crystal & system & functional & remark & result \\
\hline
a-Al₂O₃ slab with 7.2 surface OH per nm² & bis(ethylcyclopentadienyl)ruthenium adsorbed on a full inhibitor layer of acetic acid (bound by AcOH + OH* → C2H3O2* + H2O; 5.4 per nm²), less one molecule per cell,, 10 Pa gas pressure, 1.11 nm² cell & transition-state theory on HSE06-D3(BJ)//r²SCAN+rVV10 & not checked against measurements; one patch of a glass that a learned potential made; the reference layer relaxed to a lower form; the slab has a lower form; with estimated vibrations & log₁₀ of the equilibrium fractional surface coverage of the undissociated molecule at 250 °C, reactions excluded -6.1 \\
Cu₂O(100) slab with 5.6 bridge-bonded OH per nm² (native Cu oxide model) & MoCl5 adsorbed on a full inhibitor layer of butanethiol (bound by BuSH + OH* → C4H9S* + H2O; 5.6 per nm²), 10 Pa gas pressure, 1.43 nm² cell & transition-state theory on HSE06-D3(BJ)//r²SCAN+rVV10 & not checked against measurements; its electronic state is in doubt; the adsorbed precursor is ionized, so this holds only at about one per cell; with estimated vibrations & log₁₀ of the equilibrium fractional surface coverage of the undissociated molecule at 400 °C, reactions excluded -8.4 \\